Formula  System  Method  Remark  Result
a Ga dangling bond (backed by three N) with Si in place of the Ga near the interface of SiO2 on the polar faces of GaN  0.7 Å into the GaN from interface 1, the Ga face, (0001), of GaN against SiO2  TASK  one site in one model; the same calculation in HSE06 missed its lab check  +2/+1 CTL relative to the GaN VBM 1.51 eV; +1/0 CTL relative to the GaN VBM 2.68 eV
oxygen vacancy near the Al$_2$O$_3$/GaN(0001) interface  depth 0.8 Å in the amorphous Al$_2$O$_3$ from interface 1 (Ga-polar (0001) GaN/a-Al$_2$O$_3$), site with 2 Al and 1 Ga neighbours  HSE  one site in one model; a metastable level; a lower structure may be missing; this method missed its lab check  +2/+1 CTL relative to the GaN VBM 2.27 eV; E$_C$ − E$_t$ (+2/+1, GaN) 0.94 eV; +2/+1 trap level above the valence band edge of amorphous Al$_2$O$_3$ 2.78 eV; E$_{CBM}$(a-Al$_2$O$_3$) − ε(+2/+1) 2.65 eV
an N vacancy near the interface of Si3N4 on the polar faces of GaN  1.4 Å into the GaN from interface 1, the Ga face, (0001), of GaN against Si3N4, at a site bonded to 4 Ga  r²SCAN  one site in one model; one charge is only metastable; the same calculation in HSE06 missed its lab check  +3/+2 CTL relative to the GaN VBM -0.06 eV; +3/+1 CTL relative to the GaN VBM -0.10 eV; +2/+1 CTL relative to the GaN VBM -0.14 eV; 0/-1 CTL relative to the GaN VBM 2.62 eV